Within DFT-PBE, CoLaC (P42/mmc) is found to have a density of 6.69 g/cm³, a formation energy ΔEcp relative to the most competing phases of 49 meV atom⁻¹, a cohesive energy (E_coh) of 5.88 eV atom⁻¹ and a N(EF) of 0.48 per eV per atom.
Within r²SCAN+rVV10, GdNaRb2Cl6 (Fm-3m) is found to have a density of 3.15 g/cm³, a formation energy ΔEcp relative to the most competing phases of 28 meV atom⁻¹ and a cohesive energy (E_coh) of 3.95 eV atom⁻¹.
Ba3Nb6Si4O26 (P-62m) was studied in DFT (r2SCAN), where its density equals 4.55 g/cm³, its formation energy ΔEcp relative to the most competing phases equals -14 meV atom⁻¹ and its cohesive energy (E_coh) equals 6.62 eV atom⁻¹.
Within DFT (r2SCAN), Ag4SeS (Amm2) is found to have a density of 7.10 g/cm³, a formation energy ΔEcp relative to the most competing phases of 16 meV atom⁻¹ and a cohesive energy (E_coh) of 2.94 eV atom⁻¹. In the lab, Ag4SeS (aguilarite, P21/c) shows a density of 7.59 g/cm³.
Within r²SCAN+U, V2CaO5 (Pmmn) is found to have a density of 3.69 g/cm³ and a formation energy ΔEcp relative to the most competing phases of -17 meV atom⁻¹.
Within r²SCAN+U, Mo2FeCsO8 (C2/m) is found to have a density of 3.72 g/cm³ and a formation energy ΔEcp relative to the most competing phases of -13 meV atom⁻¹.
AlCaH5 (C2/c) was studied in DFT-PBE, where its density equals 1.44 g/cm³, its formation energy ΔEcp relative to the most competing phases equals 54 meV atom⁻¹ and its cohesive energy (E_coh) equals 2.62 eV atom⁻¹.
Al4ScCON3 (R3m) was studied in DFT (r2SCAN), where its density equals 3.38 g/cm³, its cohesive energy (E_coh) equals 5.88 eV atom⁻¹ and its N(EF) equals 0.167 per eV per atom.
Within DFT-PBEsol, Pd8P (P-62m) is found to have a density of 11.25 g/cm³ and a N(EF) of 0.97 per eV per atom.
Within DFT (r2SCAN), CoErB4 (Pbam) is found to have a density of 8.08 g/cm³, a formation energy ΔEcp relative to the most competing phases of -51 meV atom⁻¹ and a N(EF) of 0.29 per eV per atom.
Within r²SCAN+rVV10, Eu3P2O8 (R-3m) is found to have a density of 6.58 g/cm³ and a cohesive energy (E_coh) of 6.01 eV atom⁻¹.
VOF (Cmmm) was studied in r²SCAN+rVV10, where its density equals 4.42 g/cm³, its formation energy ΔEcp relative to the most competing phases equals 82 meV atom⁻¹ and its cohesive energy (E_coh) equals 5.81 eV atom⁻¹. Experimentally, VOF (rutile, P42/mnm) has a density of 4.46 g/cm³ (directly observed density).
Ta3Ba2CsO10 (Amm2) was studied in DFT (r2SCAN), where its density equals 7.82 g/cm³, its formation energy ΔEcp relative to the most competing phases equals 88 meV atom⁻¹ and its cohesive energy (E_coh) equals 6.65 eV atom⁻¹.
Within rev-vdW-DF2, NbSeI (F-43m) is found to have a density of 6.30 g/cm³ and a formation energy ΔEcp relative to the most competing phases of 8 meV atom⁻¹.
Ag3AsS3 (R3c) was studied in r²SCAN+rVV10, where its density equals 5.62 g/cm³, its formation energy ΔEcp relative to the most competing phases equals -3 meV atom⁻¹ and its cohesive energy (E_coh) equals 3.27 eV atom⁻¹. In the lab, it shows a density of 5.57 g/cm³ (proustite, pure).
Within r²SCAN+rVV10, CrK2F6 (I4/mmm) is found to have a density of 3.12 g/cm³, a formation energy ΔEcp relative to the most competing phases of 20 meV atom⁻¹ and a cohesive energy (E_coh) of 4.26 eV atom⁻¹.